DFT results

When the Ag-Mg pair (Ag_{Zn}–Mg_{Zn}) in zincite (zinc oxide) (charge 0, spin 1/2, about C1 symmetry, nucleus: Mg with 4 O at 1.92 to 1.96 Å, part of the defect, 3.37 Å from the atom with the most spin) is calculated with PBEsol on HSE06 geometries (remark: the isotropic part lacks core polarization), the isotropic hyperfine constant a(²⁵Mg) is 0.35 MHz and the ²⁵Mg axial hyperfine parameter b (A∥ = a + 2b) is -0.11 MHz.
When an H atom (neighbours Zn at 1.62 Å (which has 3 O), Zn at 1.68 Å (3 O); nearest O at 2.51 and 2.55 Å) at an O vacancy holding one H (charge 0; as H on metal; the missing O was bonded to 1 Ga and 2 Zn; nearest metals Zn at 1.6 Å, Zn at 2.0 Å, Ga at 2.3 Å, In at 3.1 Å and Ga at 3.4 Å) in amorphous In-Ga-Zn oxide (In:Ga:Zn = 5:1:3) is calculated with LAK on r²SCAN geometries (remark: a learned potential made the glass; it may ionize in a larger cell; this form is never the stable one in HSE06), the integrated s spin density within the atom's PAW sphere is 0.003 electrons.
When a Ga atom (bonded to 4 O; 2.65 Å from the defect) at interstitial H (charge -1; as H on metal; nearest metals Zn at 1.6 Å, Ga at 1.9 Å, Ga at 2.7 Å, Zn at 2.7 Å and Zn at 3.6 Å) in amorphous In-Ga-Zn oxide (In:Ga:Zn = 1:3:2) is calculated with r²SCAN (remark: not checked against measurements; a learned potential made the glass; usually not the lowest form at this charge; without the cell's charged background, about 0.2 eV higher per unit of positive charge; with the core hole its sign may differ), the initial-state ΔBE(Ga 1s) vs. the Ga mean in the defect-free film is -0.07 eV and the ΔE_B(Ga 1s, initial state) with respect to the same site in the defect-free cell is -0.12 eV.
We ran HSE06 on the Ga-Ga pair (Ga_{Ge}–Ga_{Ge}) in rutile germania (space group P42/mnm, no. 136) (charge 0, spin 1, about Cs symmetry, nucleus: O with 1 Ge at 1.93 Å and 2 Ga at 2.04 to 2.06 Å, with the most spin) and found that its local p-channel spin population (PAW-sphere projection) is 0.694 electrons.